Calculated properties

DFT-r2SCAN run on MoSi2 (C11b), (112)[1-10] symmetric tilt GB, Ti on Si site, substitutional at the most open Si site, one solute per 0.82 nm² (remark: not checked against measurements) finished: impurity segregation energy with respect to a substitutional lattice site in bulk MoSi2 (negative if bound) = -0.34 eV